DFT results

The reaction N-H* + SiMe3(NHSiMe3) → N-SiMe3* + SiMe3(NH2) (SiMe3(NHSiMe3) = hexamethyldisilazane) on amorphous Si3N4 with 4.3×10¹⁴ cm⁻² NH2 and 4.3×10¹⁴ cm⁻² NH (in-plane cell area 1.16 nm², pressure of the gas 10 Pa) was studied in transition-state theory on r²SCAN+rVV10 (remark: not checked against measurements; its edge-sharing tetrahedra may be unusually reactive; one patch of a glass that a learned potential made; the slab has a lower form), where its Arrhenius activation energy of desorption of the gaseous product (250 °C) equals 0.70 eV, its log10 of the prefactor of desorption of the gaseous product in s⁻¹ (250 °C) equals 18.3 and its log10 of the rate constant of desorption of the gaseous product in s⁻¹ (250 °C) equals 11.6.
Within transition-state theory on r²SCAN+rVV10, the reaction [C2H5S2]* + MoO2Cl2 → Cl* + [C2H5S2]MoO2Cl at a full inhibitor layer of 1,2-ethanedithiol (bound by ethanedithiol + OH* → C2H5S2* + H2O; 2.7 per nm²) on amorphous Al2O3 with 7.2 OH per nm² (1.11 nm² cell, gas at 10 Pa) (remark: not checked against measurements; in the adsorbed product the ligand only bridges to the surface; one patch of a glass that a learned potential made; the separated products may be too high; the slab has a lower form; with estimated vibrations) is found to have a Arrhenius activation energy of desorption of the gaseous product (400 °C) of 1.12 eV, a log10 of the prefactor of desorption of the gaseous product in s⁻¹ (400 °C) of 20.1 and a log10 of the rate constant of desorption of the gaseous product in s⁻¹ (400 °C) of 11.7.
The reaction Mo(CO)6 → Mo(CO)5* + CO on H-terminated Si(100)-(2×1), one H per surface dimer atom (in-plane cell area 1.18 nm², pressure of the gas 10 Pa) was studied in transition-state theory on r²SCAN+rVV10 (remark: not checked against measurements), where its Arrhenius activation energy of desorption of the gaseous product (250 °C) equals 0.11 eV, its log10 of the prefactor of desorption of the gaseous product in s⁻¹ (250 °C) equals 14.0 and its log10 of the rate constant of desorption of the gaseous product in s⁻¹ (250 °C) equals 12.9.
Within transition-state theory on rev-vdW-DF2//r²SCAN+rVV10, the reaction O-H* + Mo(NMe2)4 → O-Mo(NMe2)3* + HNMe2 (with further changes of bonds; Mo(NMe2)4 = tetrakis(dimethylamido)molybdenum) on amorphous Ta2O5 with 4.7 OH/nm² (in-plane cell area 1.27 nm², pressure of the gas 10 Pa) (remark: not checked against measurements; one patch of a glass that a learned potential made; other bonds change too; the path was followed in a higher electronic state; the slab has a lower form; with estimated vibrations) is found to have a Arrhenius activation energy of desorption of the gaseous product (250 °C) of 0.65 eV and a log10 of the rate constant of desorption of the gaseous product in s⁻¹ (250 °C) of 7.7.
Within transition-state theory on HSE06-D3(BJ)//r²SCAN+rVV10, the reaction OH* + BuSH → SBu* + H2O (BuSH = butanethiol) on amorphous TiO2 with 4.1 OH/nm² (in-plane cell area 1.46 nm², pressure of the gas 10 Pa) (remark: not checked against measurements; one patch of a glass that a learned potential made) is found to have a Arrhenius activation energy of desorption of the gaseous product (250 °C) of 0.64 eV and a log10 of the rate constant of desorption of the gaseous product in s⁻¹ (250 °C) of 10.6.
Within transition-state theory on r²SCAN+rVV10, the reaction [CH3O]* + Ru(tmm)(CO)3 → [CH3O]Ru(tmm)(CO)2* + CO (Ru(tmm)(CO)3 = tricarbonyl(trimethylenemethane)ruthenium) at a full inhibitor layer of trimethoxy(propyl)silane (bound by Si(nPr)(OMe)3 → SiC5H13O2* + CH3O*; 1.7 per nm²), less one molecule per cell, on bare TiN(100) (1.78 nm² cell, gas at 10 Pa) (remark: not checked against measurements; with estimated vibrations) is found to have a Arrhenius activation energy of desorption of the gaseous product (250 °C) of 0.40 eV, a log10 of the prefactor of desorption of the gaseous product in s⁻¹ (250 °C) of 15.8 and a log10 of the rate constant of desorption of the gaseous product in s⁻¹ (250 °C) of 11.9.
The reaction OH* + Si(OH)(OtBu)3 → C12H27O4Si* + H2O (Si(OH)(OtBu)3 = tris(tert-butoxy)(hydroxy)silane) on amorphous SiO2 with 4.1 OH/nm² (in-plane cell area 1.45 nm², pressure of the gas 10 Pa) was studied in transition-state theory on optB88-vdW//r²SCAN+rVV10 (remark: not checked against measurements; one patch of a glass that a learned potential made; the slab has a lower form; with estimated vibrations), where its Arrhenius activation energy of desorption of the gaseous product (250 °C) equals 0.64 eV and its log10 of the rate constant of desorption of the gaseous product in s⁻¹ (250 °C) equals 5.9.
Within transition-state theory on optB88-vdW//r²SCAN+rVV10, the reaction O-H* + MoOF4 → O-MoOF3* + HF on amorphous HfO2 with 6.7 OH per nm² (1.19 nm² cell, gas at 10 Pa) (remark: not checked against measurements; one patch of a glass that a learned potential made) is found to have a Arrhenius activation energy of desorption of the gaseous product (250 °C) of 0.64 eV and a log10 of the rate constant of desorption of the gaseous product in s⁻¹ (250 °C) of 10.8.
Within transition-state theory on optB88-vdW//r²SCAN+rVV10, the reaction O-H* + Hf(NMe2)4 → O-Hf(NMe2)3* + HNMe2 (Hf(NMe2)4 = tetrakis(dimethylamido)hafnium) at a full inhibitor layer of bis(dimethylamino)dimethylsilane (bound by SiMe2(NMe2)2 + H* → SiC4H12N* + C2H7N; 1.4 per nm²) on Cu2O(100) with 5.6×10¹⁴ cm⁻² bridging OH (copper native oxide model) (in-plane cell area 1.43 nm², pressure of the gas 10 Pa) (remark: not checked against measurements; with estimated vibrations) is found to have a Arrhenius activation energy of desorption of the gaseous product (250 °C) of 0.44 eV and a log10 of the rate constant of desorption of the gaseous product in s⁻¹ (250 °C) of 12.6.
The reaction C3H9OSi* + H2 → C3H10OSi + H* at a full inhibitor layer of (dimethylamino)trimethylsilane (bound by SiMe3(NMe2) + H* → SiC3H9* + C2H7N; 3.0 per nm²) on hydroxylated monoclinic ZrO2(-111), with 4.5 bridging OH per nm² (1.33 nm² cell, gas at 10 Pa) was studied in transition-state theory on HSE06-D3(BJ)//r²SCAN+rVV10 (remark: r2SCAN+rVV10 missed its lab check on layers' densities and losses), where its Arrhenius activation energy of desorption of the gaseous product (250 °C) equals 1.15 eV and its log10 of the rate constant of desorption of the gaseous product in s⁻¹ (250 °C) equals 6.9.
Within transition-state theory on r²SCAN+rVV10, the reaction N-H* + SiMe3(NMe2) → N-SiMe3* + HNMe2 (SiMe3(NMe2) = (dimethylamino)trimethylsilane) on AlN(0001), with NH2 on three in four of the top Al atoms and NH3 on the rest (1.00 nm² cell, gas at 10 Pa) (remark: not checked against measurements; the polar slab has an unscreened field) is found to have a Arrhenius activation energy of desorption of the gaseous product (250 °C) of 0.35 eV, a log10 of the prefactor of desorption of the gaseous product in s⁻¹ (250 °C) of 15.7 and a log10 of the rate constant of desorption of the gaseous product in s⁻¹ (250 °C) of 12.3.
Within transition-state theory on HSE06-D3(BJ)//r²SCAN+rVV10, the reaction [C4H9S]* + MoCl5 → Cl* + [C4H9S]MoCl4 at a full inhibitor layer of butanethiol (bound by BuSH + OH* → C4H9S* + H2O; 4.1 per nm²) on model native oxide of W: a-WO3, 4.1 OH nm⁻² (in-plane cell area 1.46 nm², pressure of the gas 10 Pa) (remark: not checked against measurements; a structure isn't fully relaxed; one patch of a glass that a learned potential made; other bonds change too; with estimated vibrations) is found to have a Arrhenius activation energy of desorption of the gaseous product (400 °C) of 0.94 eV and a log10 of the rate constant of desorption of the gaseous product in s⁻¹ (400 °C) of 12.0.
Within transition-state theory on optB88-vdW//r²SCAN+rVV10, the reaction C5H9O2* + H2O → tBuCOOH + OH* at a full inhibitor layer of pivalic acid (bound by tBuCOOH → C5H9O2* + ½ H2; 3.4 per nm²) on bare (111) face of copper (in-plane cell area 1.48 nm², pressure of the gas 10 Pa) (remark: r2SCAN+rVV10 missed its lab check on layers' densities and losses) is found to have a Arrhenius activation energy of desorption of the gaseous product (250 °C) of 1.03 eV and a log10 of the rate constant of desorption of the gaseous product in s⁻¹ (250 °C) of 7.9.
Within transition-state theory on r²SCAN+rVV10, the reaction O-H* + HfCl4 → O-HfCl3* + HCl on wz-CoO(0001) with 5.7 bridging OH nm⁻², as a model of the native oxide on cobalt (in-plane cell area 1.40 nm², pressure of the gas 10 Pa) (remark: not checked against measurements; other bonds change too; with estimated vibrations) is found to have a Arrhenius activation energy of desorption of the gaseous product (250 °C) of 0.33 eV, a log10 of the prefactor of desorption of the gaseous product in s⁻¹ (250 °C) of 15.9 and a log10 of the rate constant of desorption of the gaseous product in s⁻¹ (250 °C) of 12.7.
Within transition-state theory on rev-vdW-DF2//r²SCAN+rVV10, the reaction O-H* + SiMe3(NMe2) → O-SiMe3* + HNMe2 (SiMe3(NMe2) = (dimethylamino)trimethylsilane) on amorphous InGaZnO4 with 6.9 OH per nm² (1.16 nm² cell, gas at 10 Pa) (remark: not checked against measurements; one patch of a glass that a learned potential made; the slab has a lower form) is found to have a Arrhenius activation energy of desorption of the gaseous product (250 °C) of 0.38 eV and a log10 of the rate constant of desorption of the gaseous product in s⁻¹ (250 °C) of 12.2.
The reaction [C2H3O2]* + Ru(tmm)(CO)3 → [C2H3O2]Ru(tmm)(CO)2* + CO (Ru(tmm)(CO)3 = tricarbonyl(trimethylenemethane)ruthenium) at a full inhibitor layer of acetic acid (bound by AcOH → C2H3O2* + ½ H2; 6.8 per nm²) on bare (0001) face of cobalt (in-plane cell area 1.47 nm², pressure of the gas 10 Pa) was studied in transition-state theory on optB88-vdW//r²SCAN+rVV10 (remark: not checked against measurements; the separated products may be too high; with estimated vibrations), where its Arrhenius activation energy of desorption of the gaseous product (250 °C) equals 0.28 eV and its log10 of the rate constant of desorption of the gaseous product in s⁻¹ (250 °C) equals 11.9.
Within transition-state theory on rev-vdW-DF2//r²SCAN+rVV10, the reaction [C6H13S]* + Ru(tmm)(CO)3 → [C6H13S]Ru(tmm)(CO)2* + CO (Ru(tmm)(CO)3 = tricarbonyl(trimethylenemethane)ruthenium) at a full inhibitor layer of hexanethiol (bound by HexSH → C6H13S* + ½ H2; 5.7 per nm²) on bare (0001) face of ruthenium (in-plane cell area 1.57 nm², pressure of the gas 10 Pa) (remark: not checked against measurements; a spectator ligand has slipped on or left its metal; with estimated vibrations) is found to have a Arrhenius activation energy of desorption of the gaseous product (250 °C) of 1.36 eV and a log10 of the rate constant of desorption of the gaseous product in s⁻¹ (250 °C) of 1.6.
The reaction [C4H9S]* + Ru(tmm)(CO)3 → [C4H9S]Ru(tmm)(CO)2* + CO (Ru(tmm)(CO)3 = tricarbonyl(trimethylenemethane)ruthenium) at a full inhibitor layer of butanethiol (bound by BuSH + OH* → C4H9S* + H2O; 3.8 per nm²), less one molecule per cell, on disordered RuO2 layer on Ru(0001), with 3.8 OH per nm² (a model of ruthenium's native oxide) (1.57 nm² cell, gas at 10 Pa) was studied in transition-state theory on optB88-vdW//r²SCAN+rVV10 (remark: not checked against measurements; its electronic state is in doubt; one patch of a glass that a learned potential made; the reference layer relaxed to a lower form; with estimated vibrations), where its Arrhenius activation energy of desorption of the gaseous product (250 °C) equals 0.32 eV and its log10 of the rate constant of desorption of the gaseous product in s⁻¹ (250 °C) equals 11.6.